Q: What does r2SCAN give for Co segregated at the Σ5 (210)[001] symmetric tilt grain boundary in bcc Nb (substitutional at a Nb site 1.2 Å from the GB plane, one solute per 0.98 nm²) (remark: this method missed its lab check; the two sides sheared, so it depends on the coverage)?
A: The segregation energy from a substitutional site in bulk Nb (negative if bound) is -0.11 eV.